Computed values

Formula & Symmetry & Case & Theory & Remark & Surface energy [J/m2] \\
\hline
Cd₅SSeTe₃ (010) surface & #8 & 8.9 Å thick layer & DFT (PBEsol) & - & 0.28 \\
FeCo4Pt & P6/mmm & (10-10) surface, 3.5 Å film & HSE06 hybrid DFT & doubtful: it includes the strain energy of another functional's geometry & 1.76 \\
HfV₂B₆ (101̄0) surface & #191 & 18.2 Å thick layer & r2SCAN meta-GGA & - & 3.44 \\
Ti₃Cu₄Ge₂ (101̄0) surface & #189 & 15.9 Å thick layer & HISS & doubtful: it includes the strain energy of another functional's geometry & 2.14 \\
LaSc₂NO₂ (112̄0) surface & #164 & 9.7 Å thick layer & DFT (PBEsol) & - & 2.01 \\
YZrB₄ (112̄0) surface & #191 & 6.4 Å thick layer & DFT (PBEsol) & - & 3.13 \\
La₄AgIn (110) surface & #123 & 5.5 Å thick layer & HSE06 hybrid DFT & doubtful: it includes the strain energy of another functional's geometry & 0.66 \\
ZnInNO & Pca21 & (100) surface, 14.7 Å film & HISS & doubtful: it includes the strain energy of another functional's geometry & 1.27 \\
Zr₂C (112̄0) surface & #166 & 6.6 Å thick layer & MS0 & doubtful: it includes the strain energy of another functional's geometry & 2.50 \\
TiNi₄Al₅ (110) surface & #123 & 6.0 Å thick layer & PET-OMat-S (machine-learned potential) & - & 1.58 \\
CsRbBi₂S₄ (100) surface & #5 & 11.8 Å thick layer & HSE06 hybrid DFT & doubtful: it includes the strain energy of another functional's geometry & 0.22 \\
BaAgZn₂ (112̄0) surface & #166 & 4.5 Å thick layer & MACE-MPA-0 (machine-learned potential) & - & 0.57 \\
Ni8Cu & I4/mmm & (110) surface, 5.2 Å film & DFT (PBEsol) & - & 2.69 \\
SrBeAsH & P3m1 & (11-20) surface, 7.9 Å film & SevenNet-0 (machine-learned potential) & - & 0.53 \\
TlCuBiCl6 & C2 & (100) surface, 10.4 Å film & GAM & doubtful: it includes the strain energy of another functional's geometry & 0.17 \\
Y₃PtIn₅ (101̄0) surface & #189 & 12.8 Å thick layer & HSE06 hybrid DFT & doubtful: it includes the strain energy of another functional's geometry & 1.07 \\